DFT-r2SCAN predicts that YScCu2Ge2 [P-3m1] has a ΔEf of -0.72 eV per atom.

r2SCAN+rVV10 predicts that CsTl3Br6 [P2_1/c] has a ΔEf of -1.02 eV per atom.

DFT-r2SCAN predicts that Mn4CuAlC2 [P-6m2] has a ΔEf of -0.09 eV per atom.

DFT-r2SCAN predicts that LaIrCuAl5 [Imm2] has a ΔEf of -0.65 eV per atom.